DFT results

## rock-salt MgO with 4 Be for Mg in 16 formula units, one quasi-random cell, (001) film at +2% biaxial strain, space group P1, pseudocubic axes a ≤ b, single domain at 0 K and fixed strain
DFT (LDA) results
remark: not checked against measurements; r2SCAN+rVV10 misses the rise in permittivity seen in real (Be,Mg)O films
effective dielectric constant perpendicular to the film plane over a ±1 MV/cm field range: 8.88
field-induced polarization perpendicular to the film at 1 MV/cm: 0.70 μC/cm2
out-of-plane Wst at 1 MV/cm: 0.35 J/cm³

## amorphous InGaZnO4, Zn atom (bonded to 5 O; to 4 O without the defect; 2.70 Å from the defect) at interstitial H (charge -1; as a hydroxyl; nearest metals Zn at 2.4 Å, Ga at 2.4 Å, Zn at 2.7 Å, In at 3.1 Å and In at 3.3 Å)
LAK on r²SCAN geometries results
remark: such values missed their lab check; a learned potential made the glass; metals trap two of the electrons, and in HSE06 such forms are almost never as stable as charge +1; includes a lasting rearrangement of the glass
⁶⁷Zn C_Q: -29.3 MHz

## methylated amorphous SiO2 (a model of SiOCH), with 2.8 Si-CH3 and 1.4 OH per nm², carrying the product of O-H* + Ru(PhEt)(Et-chd) → O-Ru(PhEt)(Et-chd·H)*, reaction Ru(PhEt)(Et-chd·H)* + H2 → Ru(Et-chd·H)(H2)* + PhEt (with further changes of bonds), 1.45 nm² supercell, gas pressure 10 Pa
transition-state theory on ωB97M-V//r²SCAN+rVV10 results
remark: not checked against measurements; a lower path may exist; a structure isn't fully relaxed; an unconfirmed saddle; one patch of a glass that a learned potential made; other bonds change too; the saddle may be that of another motion; the slab may have a lower form; with estimated vibrations
log10 of the net turnover frequency in s⁻¹ at 150 °C, neglecting competing reactions: -11.5
log10 of the net turnover frequency in s⁻¹ at 250 °C, neglecting competing reactions: -8.7
log10 of the net turnover frequency in s⁻¹ at 350 °C, neglecting competing reactions: -6.8
log10 of the net turnover frequency in s⁻¹ at 450 °C, neglecting competing reactions: -5.5

## Ru(0001)-(1×1)-H with H in all fcc hollows, C atom (in CHF2; bonded to H and 2 F, and to Ru of the surface) of reacted CF2 (turned into CHF2 (with H from the slab, on Ru)), adsorption density 0.99 nm⁻²
r²SCAN ΔSCF on r²SCAN+rVV10 geometries results
remark: its lab check passed, but had no case like this; other products may be lower
C 1s core-level binding energy (CLBE, Fermi-level reference, aligned to one measured peak): 287.11 eV

## hydroxylated monoclinic ZrO2(-111) surface (4.5 bridging OH/nm²), F atom (bonded to Zr of the surface; F-surface Zr 2.20 Å) of reacted NF3 (split into NO (with O from the slab, with no bond to the surface) and 3 × F (on Zr)), adsorption density 0.75 nm⁻²
r²SCAN on r²SCAN+rVV10 geometries results
remark: other products may be lower
net Bader charge of the fluorine atom in the ground state: -0.63 e

## Mo(110) (clean surface), reaction Mo(cht)(CO)3 → Mo(cht)(CO)3* (between the inhibitors; Mo(cht)(CO)3 = tricarbonyl(cycloheptatriene)molybdenum) at a full inhibitor layer of ethanol (bound by EtOH → C2H5O* + ½ H2; 5.9 per nm²), 1.54 nm² supercell, gas pressure 10 Pa
transition-state theory on r²SCAN+rVV10 results
remark: not checked against measurements; from a constrained structure, not a true saddle; the inhibitors move aside, over an unknown barrier; the top may be a constrained point on the way into the layer; with estimated vibrations
log10 of the net turnover frequency in s⁻¹ at 150 °C, neglecting competing reactions: -16.0
log10 of the net turnover frequency in s⁻¹ at 250 °C, neglecting competing reactions: -13.7
log10 of the net turnover frequency in s⁻¹ at 350 °C, neglecting competing reactions: -12.1

## antipolar orthorhombic (Pbca) Hf0.5Zr0.5O2 with Gd on 6.25% of the cation sites and compensating vacancies on 1.56% of the O sites, clamped to the polar phase's (001) plane at +1% biaxial strain, in its own lowest orientation, one quasi-random Hf15Zr15Gd2O63 cell
r²SCAN+rVV10 results
V per cation: 33.97 Å^3
average in-plane stress (positive = tensile, negative = compressive): 2.9 GPa

## bare m-HfO2(001) surface, C atom (in C5H7O2; bonded to H and 2 C) of reacted acetylacetone (enol) (split into C5H7O2 (on Hf) and H (on O)), adsorption density 0.95 nm⁻²
HSE06 ΔSCF on r²SCAN+rVV10 geometries results
remark: its lab check passed, but had no case like this; the surface is metastable, as it has a lower form; other products may be lower
C 1s BE (vs. E_vac of the adsorbate-free surface, one-point calibration to experiment): 290.58 eV

## Si, aluminum-cobalt pair (Al(Si)–Co(i)), charge 0, spin 1, about C3v symmetry, nucleus: Si with 4 Si at 2.36 to 2.39 Å and 1 Co at 2.77 Å, 2.77 Å from the atom with the most spin, mean of 3 alike
r²SCAN on HSE06 geometries results
atomic spin population (Voronoi partitioning): -0.004 electrons

## a-In-Zn-O (cation ratio In:Zn = 1:3), Zn atom (with a share of the trapped electrons; neighbours O at 1.95, 1.98 and 2.10 Å; nearest metal Zn at 2.51 Å; 1.63 Å from the defect) at an O vacancy (charge 0; the missing O was bonded to 2 In and 2 Zn; nearest metals Zn at 1.6 Å, In at 2.0 Å, Zn at 2.2 Å, In at 2.6 Å and Zn at 2.7 Å)
DFT (r2SCAN) results
remark: such values missed their lab check; a learned potential made the glass; it may ionize in a larger cell
⁶⁷Zn C_Q: 14.0 MHz
EFG tensor asymmetry: 0.45

## substrate-free HfO2 film 6 cation layers thick, cut parallel to the (101) plane of the tetragonal P42/nmc crystal, indices based on a 3.6 × 3.6 × 5.2 Å unit cell, no adsorbates, 2 In_Hf + 1 V_O per 45 Å² cell, dopants at the slab center
r²SCAN on r²SCAN+rVV10 geometries results
remark: not checked against measurements; the doped film is only metastable
solution energy (taking up bixbyite In2O3 and giving off monoclinic HfO2): 0.915 eV per In
absolute value of the change in the vacuum potential jump on dopant incorporation: 0.67 eV

## amorphous Al2O3 with 7.2 OH per nm², band of the O-H stretch of OH bonded to two Al (the 2nd highest in wavenumber of 3 such; one mode per cell), 1.1 nm² cell
DFT (PBEsol) results
remark: one small patch, and a learned potential made the glass
mean bond distance of the stretching bonds: 0.980 Å

## elementary step SiH3* → SiH2* + H* at the Ni/Si-terminated (111) surface of NiSi
RPBE//rev-vdW-DF2 results
remark: not checked against measurements
reaction energy with each species adsorbed separately: -0.40 eV

## single Ru atom adsorbed on a pseudomorphic Co bilayer on Cu(100)
transition-state theory on r²SCAN+rVV10 with PBEsol's prefactor results
remark: not checked against measurements; the added element's arrangement is assumed
site-to-site jump frequency per path along the easiest direction at 25 °C: 0.0022 s⁻¹
site-to-site jump frequency per path along the easiest direction at 100 °C: 2.4 s⁻¹
site-to-site jump frequency per path along the easiest direction at 250 °C: 7200 s⁻¹
site-to-site jump frequency per path along the easiest direction at 400 °C: 600000 s⁻¹

## dissociative electron attachment to gas-phase SnFI2 yielding SnI2⁻ + F
PBE0-D3(BJ)//ωB97X-D3(BJ) results
remark: not checked against measurements
0 K thermochemical threshold energy: 1.19 eV

## RuAl [Pm-3m], freestanding 2.32 nm thick membrane with (110) surface orientation, made, 11-layer slab at 300 K, current in the [001] direction, from site projections within atomic spheres
DFT (r2SCAN) results
remark: magnetic here, unlike the bulk, perhaps spuriously; functionals differ widely on its moments
fraction of the ballistic conductance carried by layer 1 from the top (Al/Ru): 9.5 %
fraction of the ballistic conductance carried by layer 2 from the top (Al/Ru): 8.6 %
fraction of the ballistic conductance carried by layer 3 from the top (Al/Ru): 8.8 %
fraction of the ballistic conductance carried by layer 4 from the top (Al/Ru): 9.2 %
fraction of the ballistic conductance carried by layer 5 from the top (Al/Ru): 9.0 %
fraction of the ballistic conductance carried by layer 6 from the top (Al/Ru): 9.5 %

## Cl on O's site in amorphous Ga-Zn oxide (Ga:Zn = 1:1), at an O site originally bonded to Ga at 1.92 Å, Ga at 1.96 Å, Zn at 2.00 Å, Zn at 2.21 Å
DD-PBE0 results
remark: a learned potential made the glass; not checked against measurements; one site in one model; the ion has left its site, so it's more like an interstitial near a neutral vacancy; includes a lasting rearrangement of the glass
(1+/1−) transition level below the conduction band: 0.31 eV

## CH3C(O)OOH + GeH(OH)(GeH3)2 → CH3COOH + GeH(OH)(GeH3)(OGeH3) (in water), pure water as a continuum only, non-dissociated solutes at 1 mol/L
PBE0-D3(BJ)/SMD//B3LYP-D4 results
remark: checked against only a few measurements
free energy of reaction ΔGr (T = 25 °C): -351.6 kJ mol⁻¹

## hydroxylated β-Ga2O3(010) with a terminal-OH coverage of 5.8 per nm² and a bridging-OH coverage of 5.8 per nm², reaction O-GaEt2* + H2O → O-GaEt(OH)* + C2H6 (co-reactant's ligand exchange; following O-H* + GaEt3 → O-GaEt2* + C2H6; the grafted Ga is bonded to one O and one OH of the surface), 1.37 nm² slab cell
r²SCAN+rVV10 results
ΔE_ZPE of the intrinsic activation barrier (adsorbed state → TS): -0.15 eV
zero-point energy correction to the transition-state energy relative to the separated reactants: -0.03 eV
zero-point energy correction to the adsorption energy before reaction: 0.12 eV
ΔZPE of reaction (separated reactants → separated products): 0.05 eV

## bare wurtzite ZnO(10-10), ordered monolayer of the phosphonic acid C18H39O3P (R-PO(OH)2 → RPO3H* + H*, R = octadecyl, H* on a surface anion), grafting density 3.98 molecules/nm², 2 per simulation cell
BEEF-vdW on rev-vdW-DF2 geometries results
remark: this kind of calculation missed its lab check; such changes were mostly too negative; a proton has passed between the heads, so the equation gives their average form
work function shift ΔΦ on coating (vacuum-level step, excluding band bending): -0.19 eV

## bare Pt(111) slab, surface Pt atom (bonded to 9 Pt, and to Cl of the adsorbate; level with the adsorbate-free surface's top heavy atom; one of 3 alike) beside reacted SiMe3Cl (split into C3H9Si (on Pt) and Cl (on Pt)), adsorption density 0.94 nm⁻²
RPBE ΔSCF on r²SCAN+rVV10 geometries results
remark: its lab check passed, but had no case like this; other products may be lower
Pt 4f7/2 core-level binding energy (CLBE, Fermi-level reference, aligned to one measured peak): 70.94 eV
XPS chemical shift of Pt 4f7/2 from the substrate component: -0.13 eV

## GaP, indium incorporated on the gallium sublattice, neutral charge state
r²SCAN + T-matrix and Boltzmann transport results
remark: this method missed its lab check
lattice thermal conductivity κL (300 K, 1e17 defects/cm³): 104 W/m·K
lattice thermal conductivity at 300 K for a defect concentration of 1 × 10¹⁸ cm⁻³: 101 W/m·K
lattice thermal conductivity at 300 K for a defect concentration of 1 × 10¹⁹ cm⁻³: 85.1 W/m·K
lattice heat conductivity for 1 × 10²⁰ defects per cubic centimetre at 300 K: 51.4 W/m·K
phononic thermal conductivity at 300 K with 1 × 10²¹ defects per cubic centimetre: 25.0 W/m·K

## AlEt3 adsorbed on TiN(111), with a full layer of O in the places of the next N, and H on one O in three, molecularly adsorbed at 1.08 per nm²
vdW-DF2 results
remark: an idealized termination
min. d(Al–O), adsorbate Al to surface O: 2.02 Å

## Ge, substitutional silicon atom, ground-state configuration in each charge state
DFT (r2SCAN) results
one third of the trace of the isotropic elastic dipole tensor, Tr(P)/3, in the 0 charge state (positive if the defect expands the lattice): -1.5 eV

## SiC [F-43m], Na interstitial at the (111) ISF, charge state +1
HSE06 on r²SCAN geometries (VASP) results
remark: not checked against measurements; uncertain by about 0.01 eV from the potential step across the fault
minimum segregation energy over sites in the planar fault, for the side of the polar fault on which the defect has the lower energy, negative if bound to the fault: -1.318 eV

## amorphous In-Zn oxide (In:Zn = 1:5), Zn atom (bonded to 4 O; 2.62 Å from the defect) at interstitial H (charge -1; as a hydroxyl; nearest metals Zn at 2.4 Å, Zn at 2.5 Å, Zn at 2.5 Å, Zn at 2.6 Å and Zn at 2.7 Å)
DFT (r2SCAN) results
remark: not checked against measurements; a learned potential made the glass; metals trap two of the electrons, and in HSE06 such forms are almost never as stable as charge +1; includes a lasting rearrangement of the glass; without the cell's charged background, about 0.2 eV higher per unit of positive charge; with the core hole its sign may differ
initial-state Zn 1s binding energy relative to the average for zinc in the defect-free film: 0.05 eV
Zn 1s BE shift (initial state only, same atom, defective minus pristine): 0.19 eV

## P6_3mc AlN, (0001) epitaxial film, biaxial strain of +3%, spatially uniform P reversal passing through hexagonal BN-like layers
HSE06 on r²SCAN+rVV10 geometries results
calculated E_gap (at the transition state): 4.88 eV

## β-Si3N4(0001) with 6.0 NH2 and 6.0 NH per nm², etch step (*N)2(*NH)SiBr + HF(g) → (*N)2SiBrF···*NH2 (HF adding across the Si-N back bond (to *NH)), 1.50 nm² cell
r²SCAN+rVV10 results
remark: this method missed its lab check on barriers; a higher saddle may lie on the way
E_act (adsorbed reactants → TS): 1.46 eV
ΔE‡ measured from the separated reactants: 0.73 eV

## gaseous TaOBr, name: bromooxotantalum
ωB97M-V without VV10//ωB97X-D3(BJ) results
remark: a ground state's spin is unsure
electric dipole moment: 3.46 D

## amorphous In-Ga-Zn oxide (In:Ga:Zn = 5:1:3), O atom (bonded to 3 In and 1 Zn; 3.74 Å from the defect) at interstitial H (charge -1; as H on metal; nearest metals Zn at 1.7 Å, In at 2.0 Å, In at 3.0 Å, Zn at 3.1 Å and In at 3.5 Å)
HSE06 on r²SCAN geometries results
remark: such values missed their lab check; a learned potential made the glass; usually not the lowest form at this charge
NQCC C_Q for ¹⁷O: 1.15 MHz

## missing O atom with H added, near the boundary of amorphous Al2O3 on amorphous In3GaZn2O8, 0.4 Å into the a-In3GaZn2O8 from interface 1
DFT (r2SCAN) results
remark: one site in one model; a lower structure may be missing; the passivant doesn't stay bonded at the defect; its depth differs with its charge; not checked against measurements
hydrogen binding energy (positive when bound, relative to the free atom) for EF at the top of the valence band of amorphous In3GaZn2O8: 4.06 eV
detachment energy of hydrogen as a free atom when the Fermi level lies at midgap of amorphous In3GaZn2O8: 3.47 eV
hydrogen binding energy (positive when bound, relative to the free atom) for EF at the bottom of the conduction band of amorphous In3GaZn2O8: 2.88 eV

## electron-impact polar dissociation of Co(OAc) gas to OAc⁻ + Co⁺
PBE0-D3(BJ)//ωB97X-D3(BJ) results
remark: not checked against measurements
0 K thermochemical threshold energy: 8.22 eV